{"compound": "P impurity at the Σ5 (210)[001] symmetric tilt grain boundary in face-centered cubic Rh", "system": "solute swapped for a Rh atom 1.2 Å from the plane of the boundary, one per 0.81 nm² of boundary area", "method": "r²SCAN", "remark": "this method missed its lab check", "segregation energy relative to a substitutional site in bulk Rh (negative = favorable segregation) [eV]": -1.76}